Simulation summary

- HfO2 [Pca21, #29], Al replacing Hf paired with H at an interstitial site, charge +1, spin 1/2, about C1 symmetry, nucleus: H with 1 O at 0.98 Å and 1 Hf at 2.45 Å, part of the defect, 3.33 Å from the atom with the most spin: r2SCAN on HSE06 geometries (remark: a lower, rearranged state exists; the electron may be partly the host's own) ¹H Fermi contact coupling 0.01 MHz, ¹H anisotropic hyperfine constant b (A∥ = a + 2b) 1.95 MHz, local spin population from Voronoi analysis 0.002 electrons